Computed values

LuSbO4 (P2/c) / GGA-PBEsol / cell volume per atom: 12.3 Å^3/atom
AuCuInGaTe2Se2 (P1) / HSE / cell volume per atom: 27.4 Å^3/atom
Cd3HgZn2Te6 (Cm) / HSEsol / cell volume per atom: 31.8 Å^3/atom
CsRbV2N4 (F-43m), +2% uniaxial strain along [110] / HSE / cell volume per atom: 17.6 Å^3/atom
PoSe2 (C2/m) / r²SCAN+rVV10 / cell volume per atom: 29.5 Å^3/atom
HfTiAl4 (F-43m) / r²SCAN / cell volume per atom: 16.5 Å^3/atom
MnGeF6 (P-1) / r²SCAN / cell volume per atom: 12.7 Å^3/atom
Ca4Se2BrCl3 (Cm) / r²SCAN / cell volume per atom: 28.6 Å^3/atom